{"formula": "adsorbate-free Pd(111)", "case": "reaction CoCp(CO)2 → Co(C5H5)(CO)* + CO* (dissociative adsorption), slab model with a 1.05 nm² lateral cell", "xc": "r²SCAN+rVV10", "remark": "r2SCAN+rVV10's magnetism here may be an artefact", "transition-state interatomic distance of the Co–C bond broken in the reaction [angstrom]": 2.28, "lower bound on the imaginary frequency of the transition state [cm⁻¹]": 280}